DFT results

At the rev-vdW-DF2 level, the reaction CH3Cl* → CH3* + Cl* on Rh(100) shows a length of the breaking C-Cl bond in the transition state of 2.31 Å, a TS imaginary mode frequency with a frozen slab (absolute value) of 287 1/cm, a net atomic Bader charges summed over the adsorbate in the transition state of -0.19 e and a ΔE_ZPE‡ for the forward reaction of -0.10 eV.